Simulation summary

| Compound | Case | Theory | Remark | Principal ¹⁷⁷Hf hyperfine value (smallest in size) [MHz] | Principal ¹⁷⁷Hf hyperfine value (middle in size) [MHz] | Principal ¹⁷⁷Hf hyperfine value (largest in size) [MHz] |
|---|---|---|---|---|---|---|
| monoclinic hafnium(IV) oxide | point defect S(O), charge -1, spin 1/2, on the O site with 3 Hf at a mean 2.08 Å, about C1 symmetry, nucleus: Hf with 7 O at 2.05 to 2.24 Å, 3.49 Å from the atom with the most spin | HSE06 | hardly checked against measurements for such a metal; the orbital term is left out, and may be large; the isotropic part lacks core polarization | 6.38 | 7.19 | 7.64 |